Simulation summary

Ga2AlPAs2 in C2, monoclinic, point defect Ge_{Ga} (next to 3 As and 1 P), substituted fraction x = 1/12 / PET-OMat-S (machine-learned potential) / substitution energy E_sub: 0.99 eV
In3GaS4Te2 in Cm, As substituting for S (site 4 of 4), 1 in 12 / hybrid DFT (HSE06) / substitution energy E_sub: 1.85 eV
NaBa2Ta3O9 in P-3m1, trigonal, point defect S_{O} (4-fold site), substituted fraction x = 1/18 / DFT (LDA) (remark: doubtful: it includes the strain energy of another functional's geometry) / substitution energy E_sub: 4.02 eV
AgCuAl2Te4 in I-4, tetragonal, point defect Bi_{Te}, substituted fraction x = 1/16 / DFT (LDA) (remark: doubtful: it includes the strain energy of another functional's geometry) / substitution energy E_sub: 1.55 eV
TlCl in Fm-3m, cubic, point defect Mg_{Tl}, substituted fraction x = 1/16 / PET-OMat-S (machine-learned potential) / substitution energy E_sub: -0.79 eV
AuAg2 in Immm, orthorhombic, point defect Cu_{Au}, substituted fraction x = 1/9 / DFT-PBEsol / substitution energy E_sub: 0.45 eV
Ga8PAs5Sb2 in Pmm2, orthorhombic, point defect Ge_{As} (site 2 of 3), substituted fraction x = 1/10 / PET-OMAD-S (machine-learned potential) / substitution energy E_sub: 0.90 eV
Ta6CoSn2 in P31m, trigonal, point defect Bi_{Sn}, substituted fraction x = 1/6 / rev-vdW-DF2 (remark: doubtful: it includes the strain energy of another functional's geometry) / substitution energy E_sub: 1.11 eV
Bi2Sb4Se3Te6 in P1, triclinic, point defect S_{Se} (next to 1 Bi and 5 Sb), substituted fraction x = 1/6 / optPBE-vdW (remark: doubtful: it includes the strain energy of another functional's geometry) / substitution energy E_sub: -0.10 eV
SrLa2Bi9 in P4/mmm, tetragonal, point defect Ge_{Bi} (site 2 of 4), substituted fraction x = 1/18 / DFT (r2SCAN) / substitution energy E_sub: 0.58 eV
MgZrNi2Bi2 in Fdd2, Nb substituting for Zr, 1 in 4 / hybrid DFT (HSE06) (remark: doubtful: it includes the strain energy of another functional's geometry) / substitution energy E_sub: 2.00 eV
YbAgBi in P63mc, hexagonal, point defect As_{Bi}, substituted fraction x = 1/12 / hybrid DFT (HSE06) (remark: doubtful: it includes the strain energy of another functional's geometry) / substitution energy E_sub: -0.31 eV
rock-salt InSe in Fm-3m, cubic, point defect Sr_{In}, substituted fraction x = 1/16 / r2SCAN+SOC (remark: doubtful: it includes the strain energy of another functional's geometry) / substitution energy E_sub: -2.98 eV
AuInSn in Cm, monoclinic, point defect Pb_{In} (site 2 of 4), substituted fraction x = 1/12 / hybrid DFT (HSE06) / substitution energy E_sub: 0.46 eV
Rh2Pd in P-3m1, trigonal, point defect Ag_{Pd}, substituted fraction x = 1/9 / r2SCAN+SOC / substitution energy E_sub: 0.41 eV
Bi2Ti4O11 in P-1, triclinic, point defect S_{O} (site 5 of 6), substituted fraction x = 1/22 / DFT (r2SCAN) / substitution energy E_sub: 4.18 eV
SnSi5C6 in P-4m2, Sb substituting for Sn, 1 in 4 / PBEsol+D3(BJ) (remark: doubtful: it includes the strain energy of another functional's geometry) / substitution energy E_sub: 1.44 eV
In2Si2O7 in C2/m, monoclinic, point defect Zr_{In}, substituted fraction x = 1/8 / DFT (LDA) (remark: doubtful: it includes the strain energy of another functional's geometry) / substitution energy E_sub: -3.64 eV
InSiTe3 in P-31m, trigonal, point defect Rh_{Te}, substituted fraction x = 1/18 / r2SCAN+rVV10 (remark: doubtful: it includes the strain energy of another functional's geometry) / substitution energy E_sub: 1.91 eV
InGa5AlSb7 in Cm, monoclinic, point defect Ge_{Sb} (site 4 of 7), substituted fraction x = 1/21 / hybrid DFT (HSE06) (remark: doubtful: it includes the strain energy of another functional's geometry) / substitution energy E_sub: 0.90 eV
SrPd6Sb4 in P-6m2, hexagonal, point defect K_{Sr}, substituted fraction x = 1/6 / PET-OMat-S (machine-learned potential) / substitution energy E_sub: 1.50 eV
Pd3In in Pm-3m, cubic, point defect Cu_{Pd}, substituted fraction x = 1/24 / SOGGA11 (remark: doubtful: it includes the strain energy of another functional's geometry) / substitution energy E_sub: 0.06 eV
Ti3Nb3Ge4 in C2, monoclinic, point defect Si_{Ge} (site 1 of 3), substituted fraction x = 1/12 / DFT-PBEsol / substitution energy E_sub: -0.30 eV
C11b Cr2Al in I4/mmm, Rh substituting for Cr, 1 in 18 / hybrid DFT (HSE06) (remark: doubtful: it includes the strain energy of another functional's geometry) / substitution energy E_sub: -2.20 eV
Hg5Zn2Se2Te5 in Cm, monoclinic, point defect In_{Hg} (site 5 of 5), substituted fraction x = 1/15 / MACE-MPA-0 (machine-learned potential) / substitution energy E_sub: -0.08 eV
NbNi2Si2 in I4/mmm, tetragonal, point defect Co_{Ni}, substituted fraction x = 1/10 / DFT (r2SCAN) / substitution energy E_sub: 0.27 eV
SnTe2 in P63mc, hexagonal, point defect Sb_{Te} (site 1 of 2), substituted fraction x = 1/16 / MACE-MPA-0 (machine-learned potential) (remark: doubtful: it includes the strain energy of another functional's geometry) / substitution energy E_sub: -0.05 eV
Ti8SiC3 in R-3m, Ta substituting for Ti (3-fold site), 1 in 16 / DFT (LDA) (remark: doubtful: it includes the strain energy of another functional's geometry) / substitution energy E_sub: 0.30 eV
WMo2Se2Te4 in P-6m2, hexagonal, point defect Bi_{Te} (site 2 of 2), substituted fraction x = 1/16 / DFT (LDA) (remark: doubtful: it includes the strain energy of another functional's geometry) / substitution energy E_sub: 1.34 eV
VCo3 in Pm-3m, cubic, point defect Sb_{Co}, substituted fraction x = 1/24 / optPBE-vdW / substitution energy E_sub: 1.04 eV
SrCaInN in Cmcm, orthorhombic, point defect Pb_{Ca}, substituted fraction x = 1/8 / DFT-PBEsol / substitution energy E_sub: 1.59 eV
TlSnCl3 in R3c, rhombohedral, point defect S_{Cl}, substituted fraction x = 1/18 / hybrid DFT (HSE06) / substitution energy E_sub: 2.40 eV